two-dimensional NbOBr2 monolayer with the NbOI2-type lattice, uniform polarization reversal at fixed lattice by r²SCAN+rVV10 (remark: not checked against measurements) => switching barrier 16.34 meV per 8-atom cell
NbOI2 monolayer (NbOI2 structure type), uniform polarization reversal at fixed lattice by HSE06 on r²SCAN+rVV10 geometries (remark: not checked against measurements; not at this method's own saddle) => switching barrier 30.29 meV per 8-atom cell